First-principles data

O interstitial in amorphous In-Ga-Zn-O (In:Ga:Zn = 4:1:1), at a site where it rests at charge 0 as a peroxide ion, with O bonded to Zn at 2.08 Å, In at 2.16 Å, and O bonded to In at 2.18 Å, In at 2.31 Å, Zn at 2.36 Å, Fermi level at the conduction band minimum, against ½O2 by DFT-r2SCAN (remark: a learned potential made the glass; not checked against measurements, and a related check on crystals missed; one site in one model) → formation energy of the defect in the 0 charge state 0.51 eV, formation energy of the defect in the -2 charge state -0.26 eV